Calculated properties

* TlCuO [P21/c], temperature: 300: Boltzmann equation in PET-MAD, on a structure that the potential relaxed and DFT didn't ratio of coherences' conductivity κC to total lattice thermal conductivity at 300 K (Boltzmann equation, machine-learned force field) 35.57 %, fractional four-phonon scattering rate Γ4/Γ_tot of heat-carrying phonons at 300 K from the Boltzmann transport equation (BTE) using an ML interatomic potential 14.7 %, phonon mean free path at 50% cumulative lattice thermal conductivity at 300 K (BTE, machine-learning potential) 5.0 nm, BTE-calculated a-axis lattice thermal conductivity κL at T = 300 K using a machine learning potential (MLP) 0.45 W m-1 K-1, κ_lat along the b axis at 300 K from the phonon Boltzmann equation with a machine-learned potential 0.43 W m-1 K-1, κL,c(300 K) from MLIP + phonon BTE 0.43 W m-1 K-1
* Cs5Mg2Bi3 [Cmcm], temperature: 300: Boltzmann equation in PET-MAD, on a structure that the potential relaxed and DFT didn't ratio of coherences' conductivity κC to total lattice thermal conductivity at 300 K (Boltzmann equation, machine-learned force field) 24.56 %, fractional four-phonon scattering rate Γ4/Γ_tot of heat-carrying phonons at 300 K from the Boltzmann transport equation (BTE) using an ML interatomic potential 18.8 %, phonon mean free path at 50% cumulative lattice thermal conductivity at 300 K (BTE, machine-learning potential) 7.8 nm, BTE-calculated a-axis lattice thermal conductivity κL at T = 300 K using a machine learning potential (MLP) 0.28 W m-1 K-1, κ_lat along the b axis at 300 K from the phonon Boltzmann equation with a machine-learned potential 0.30 W m-1 K-1, κL,c(300 K) from MLIP + phonon BTE 0.55 W m-1 K-1